1. alpha-quartz SiO2, As atom occupying a Si lattice site next to a F interstitial defect, lowest formation energy configuration for each q: DFT-HSE06 (remark: not checked against measurements) change in formation energy at a hydrostatic volume change of +1.5% (charge 0) -84 meV, change in formation energy at -2% biaxial strain in the (001) plane (charge 0) 216 meV, change in formation energy at +2% biaxial strain in the (001) plane (charge 0) -194 meV, change in formation energy at -1% strain under uniaxial stress along [100] in the most favourable orientation (charge 0) 22 meV, change in formation energy at +1% strain under uniaxial stress along [100] in the most favourable orientation (charge 0) -69 meV